Simulation summary

With r²SCAN, we obtain for orthorhombic BeB<sub>2</sub>C<sub>2</sub> in Pmmn, orthorhombic a maximum phonon frequency of 1349 cm-1, a frequency of the highest longitudinal optical (LO) mode at the Γ point of 1349 cm-1, a phonon band centre of 733 cm-1, an equivalent Debye temperature for the first phonon frequency moment of 1406 K, a largest phonon DOS gap of 0 cm-1 and a ZPVE of 136.3 meV atom⁻¹.

Calculations on HgCdSe2 in P-4m2 with r2SCAN+rVV10 (remark: may be too low, without LO-TO splitting) yield a maximum phonon frequency of 195 cm-1.

With r2SCAN+rVV10, we obtain for tetragonal Cs<sub>4</sub>TeSe in P4/mmm, tetragonal a maximum phonon frequency of 117 cm-1, a frequency of the highest longitudinal optical (LO) mode at the Γ point of 117 cm-1, a phonon band centre of 60 cm-1, an equivalent Debye temperature for the first phonon frequency moment of 115 K, a largest phonon DOS gap of 6 cm-1 and a ZPVE of 11.1 meV atom⁻¹.

With r2SCAN+U, we obtain for monoclinic MnSeO<sub>3</sub> (manganese selenite) in P2<sub>1</sub>/c, monoclinic a maximum phonon frequency of 887 cm-1, a frequency of the highest longitudinal optical (LO) mode at the Γ point of 887 cm-1, a phonon band centre of 335 cm-1, an equivalent Debye temperature for the first phonon frequency moment of 643 K, a largest phonon DOS gap of 126 cm-1 and a ZPVE of 62.3 meV atom⁻¹.

With r²SCAN, we obtain for trigonal BaTiTeO<sub>6</sub> in P312, trigonal a maximum phonon frequency of 724 cm-1, a frequency of the highest longitudinal optical (LO) mode at the Γ point of 724 cm-1, a phonon band centre of 371 cm-1, an equivalent Debye temperature for the first phonon frequency moment of 711 K, a largest phonon DOS gap of 40 cm-1 and a ZPVE of 69.0 meV atom⁻¹.

Calculations on YCuSi in P63/mmc with r²SCAN yield a maximum phonon frequency of 361 cm-1, a phonon band centre of 187 cm-1, an equivalent Debye temperature for the first phonon frequency moment of 359 K, a largest phonon DOS gap of 73 cm-1, a ZPVE of 34.8 meV atom⁻¹ and a specific heat at constant volume at 298 K of 0.383 J/g·K.

With r²SCAN, we obtain for tetragonal CaSnO<sub>2</sub>S in P4mm, tetragonal a maximum phonon frequency of 728 cm-1, a frequency of the highest longitudinal optical (LO) mode at the Γ point of 680 cm-1, a phonon band centre of 297 cm-1, an equivalent Debye temperature for the first phonon frequency moment of 570 K, a largest phonon DOS gap of 0 cm-1 and a ZPVE of 55.3 meV atom⁻¹.

With r²SCAN, we obtain for orthorhombic Y<sub>2</sub>Se<sub>2</sub>S in Cmcm, orthorhombic a maximum phonon frequency of 337 cm-1, a frequency of the highest longitudinal optical (LO) mode at the Γ point of 337 cm-1, a phonon band centre of 157 cm-1, an equivalent Debye temperature for the first phonon frequency moment of 301 K, a largest phonon DOS gap of 0 cm-1 and a ZPVE of 29.2 meV atom⁻¹.

Calculations on trigonal Ba<sub>3</sub>TeSe<sub>2</sub> in P-3m1, trigonal with r2SCAN+rVV10 yield a maximum phonon frequency of 165 cm-1, a frequency of the highest longitudinal optical (LO) mode at the Γ point of 165 cm-1, a phonon band centre of 92 cm-1, an equivalent Debye temperature for the first phonon frequency moment of 177 K, a largest phonon DOS gap of 0 cm-1 and a ZPVE of 17.2 meV atom⁻¹.

Calculations on tetragonal Zn<sub>2</sub>SnS<sub>4</sub> in I-42m, tetragonal with r²SCAN yield a maximum phonon frequency of 375 cm-1, a frequency of the highest longitudinal optical (LO) mode at the Γ point of 375 cm-1, a phonon band centre of 209 cm-1, an equivalent Debye temperature for the first phonon frequency moment of 400 K, a largest phonon DOS gap of 44 cm-1 and a ZPVE of 38.8 meV atom⁻¹.

With r²SCAN, we obtain for ScSe2 in C2/m a maximum phonon frequency of 297 cm-1, a phonon band centre of 162 cm-1, an equivalent Debye temperature for the first phonon frequency moment of 310 K, a largest phonon DOS gap of 0 cm-1, a ZPVE of 30.1 meV atom⁻¹ and a specific heat at constant volume at 298 K of 0.348 J/g·K.

With r²SCAN, we obtain for monoclinic La<sub>2</sub>CuP<sub>2</sub>O in C2/m, monoclinic (remark: may be too low, without LO-TO splitting) a maximum phonon frequency of 449 cm-1.

Calculations on Co4B6O13 in I-43m with r2SCAN+U yield a maximum phonon frequency of 1175 cm-1, a frequency of the highest longitudinal optical (LO) mode at the Γ point of 1153 cm-1, a phonon band centre of 591 cm-1, an equivalent Debye temperature for the first phonon frequency moment of 1134 K, a largest phonon DOS gap of 0 cm-1 and a ZPVE of 110.0 meV atom⁻¹.

With r2SCAN+U, we obtain for monoclinic Ga<sub>2</sub>VMoO<sub>6</sub> in C2/c, monoclinic a maximum phonon frequency of 821 cm-1, a frequency of the highest longitudinal optical (LO) mode at the Γ point of 811 cm-1, a phonon band centre of 382 cm-1, an equivalent Debye temperature for the first phonon frequency moment of 733 K, a largest phonon DOS gap of 25 cm-1 and a ZPVE of 71.1 meV atom⁻¹.

With r2SCAN+rVV10, we obtain for orthorhombic Cs<sub>2</sub>CdTe<sub>2</sub> in Ibam, orthorhombic a maximum phonon frequency of 158 cm-1, a phonon band centre of 73 cm-1, an equivalent Debye temperature for the first phonon frequency moment of 139 K, a largest phonon DOS gap of 21 cm-1, a ZPVE of 13.5 meV atom⁻¹ and a specific heat at constant volume at 298 K of 0.194 J/g·K.

With r²SCAN, we obtain for orthorhombic YGe in Pnma, orthorhombic a maximum phonon frequency of 207 cm-1, a phonon band centre of 148 cm-1, an equivalent Debye temperature for the first phonon frequency moment of 284 K, a largest phonon DOS gap of 0 cm-1, a ZPVE of 27.6 meV atom⁻¹ and a specific heat at constant volume at 298 K of 0.295 J/g·K.

With r²SCAN, we obtain for trigonal SrSnIrO<sub>6</sub> in P-31c, trigonal a maximum phonon frequency of 704 cm-1, a phonon band centre of 354 cm-1, an equivalent Debye temperature for the first phonon frequency moment of 679 K, a largest phonon DOS gap of 93 cm-1, a ZPVE of 65.8 meV atom⁻¹ and a specific heat at constant volume at 298 K of 0.346 J/g·K.

With r²SCAN, we obtain for tetragonal Pt<sub>5</sub>ZnP in P4/mmm, tetragonal a maximum phonon frequency of 336 cm-1, a phonon band centre of 143 cm-1, an equivalent Debye temperature for the first phonon frequency moment of 274 K, a largest phonon DOS gap of 59 cm-1, a ZPVE of 26.6 meV atom⁻¹ and a specific heat at constant volume at 298 K of 0.155 J/g·K.

With r2SCAN+rVV10, we obtain for orthorhombic Mg<sub>4</sub>Se<sub>3</sub>S in Pmn2<sub>1</sub>, orthorhombic a maximum phonon frequency of 384 cm-1, a frequency of the highest longitudinal optical (LO) mode at the Γ point of 384 cm-1, a phonon band centre of 206 cm-1, an equivalent Debye temperature for the first phonon frequency moment of 396 K, a largest phonon DOS gap of 61 cm-1 and a ZPVE of 38.4 meV atom⁻¹.

With r2SCAN+rVV10, we obtain for Ga2AlSb3 in I-4m2 a maximum phonon frequency of 341 cm-1, a frequency of the highest longitudinal optical (LO) mode at the Γ point of 341 cm-1, a phonon band centre of 165 cm-1, an equivalent Debye temperature for the first phonon frequency moment of 317 K, a largest phonon DOS gap of 67 cm-1 and a ZPVE of 30.7 meV atom⁻¹.

Calculations on monoclinic ZrS<sub>2</sub> (zirconium(IV) sulfide) in P2<sub>1</sub>/m, monoclinic with r²SCAN yield a maximum phonon frequency of 373 cm-1, a frequency of the highest longitudinal optical (LO) mode at the Γ point of 372 cm-1, a phonon band centre of 226 cm-1, an equivalent Debye temperature for the first phonon frequency moment of 433 K, a largest phonon DOS gap of 20 cm-1 and a ZPVE of 42.0 meV atom⁻¹.

Calculations on trigonal Ba<sub>2</sub>CaO<sub>3</sub> in P-3m1, trigonal with r²SCAN yield a maximum phonon frequency of 464 cm-1, a frequency of the highest longitudinal optical (LO) mode at the Γ point of 464 cm-1, a phonon band centre of 192 cm-1, an equivalent Debye temperature for the first phonon frequency moment of 368 K, a largest phonon DOS gap of 0 cm-1 and a ZPVE of 35.6 meV atom⁻¹.

With r2SCAN+rVV10, we obtain for rhombohedral ScBr<sub>3</sub> (scandium tribromide) in R-3, rhombohedral a maximum phonon frequency of 325 cm-1, a frequency of the highest longitudinal optical (LO) mode at the Γ point of 325 cm-1, a phonon band centre of 136 cm-1, an equivalent Debye temperature for the first phonon frequency moment of 262 K, a largest phonon DOS gap of 17 cm-1 and a ZPVE of 25.4 meV atom⁻¹.

With r²SCAN, we obtain for cubic Na<sub>2</sub>PtH<sub>6</sub> in Fm-3m, cubic a maximum phonon frequency of 2169 cm-1, a phonon band centre of 813 cm-1, an equivalent Debye temperature for the first phonon frequency moment of 1560 K, a largest phonon DOS gap of 857 cm-1, a ZPVE of 151.2 meV atom⁻¹ and a specific heat at constant volume at 298 K of 0.457 J/g·K.